Simulation summary

## Ti6PtIn intermetallic (space group Pm-3, No. 200)
MACE-MPA-0 (machine-learned potential) results
lowest zone-center optical phonon frequency (negative if imaginary): 92.37 cm-1

## CsRbNiF5 (space group Imm2)
HSE06 results
V/N: 21.0 Å^3/atom

## Rb2TeCl4Br2 (space group I4/mmm, No. 139)
r2SCAN results
formation energy: -1.43 eV per atom

## InB3N4 (space group Amm2, No. 38)
PET-OMat-S (machine-learned potential) results
remark: without LO-TO splitting
highest optical phonon frequency at Γ: 1735 cm-1